Computed values

| Formula | Symmetry | Theory | Mean phonon frequency (Sc) [cm-1] | Mean phonon frequency (Ni) [cm-1] | Mean phonon frequency (Al) [cm-1] |
|---|---|---|---|---|---|
| Sc6Ni7Al16 | Fm-3m | r2SCAN | 198 | 168 | 286 |